Simulation summary

alpha-quartz silicon dioxide, C-Ga pair (C_Si–Ga_Si), charge 0, spin 1/2, about C1 symmetry, nucleus: Si with 4 O at 1.60 to 1.66 Å, 1.66 Å from the atom with the most spin by r²SCAN on HSE06 geometries (remark: the isotropic part lacks core polarization) -> A_iso(²⁹Si) 42.0 MHz, ²⁹Si anisotropic HFCC A_aniso (A∥ = A_iso + 2A_aniso) -0.78 MHz
beta-silicon nitride (P6₃/m), antisite Si on the N sublattice, charge +2, spin 1/2, on the N site with 3 Si at a mean 1.73 Å, about C1 symmetry, nucleus: Si with 3 N at 1.68 to 1.70 Å and 1 Si at 2.33 Å, 2.33 Å from the atom with the most spin by DFT-HSE06 (remark: the isotropic part lacks core polarization) -> A_iso(²⁹Si) -69.0 MHz, ²⁹Si anisotropic HFCC A_aniso (A∥ = A_iso + 2A_aniso) -19.4 MHz